First-principles data

According to PBEsol+D3(BJ), the (010) face of HgZn$_2$Te$_3$ (Cc) (film 6.6 angstroms in thickness) (remark: doubtful: it includes the strain energy of another functional's geometry) has a surface energy per unit area of 0.54 J/m².

According to DFT (PBEsol), substitutional Ge on the Al site in V$_7$Al (R-3m) (1 of 4 replaced) has an electronic density of states near the Fermi level (within about 0.4 eV) of 1.296 states/eV per atom.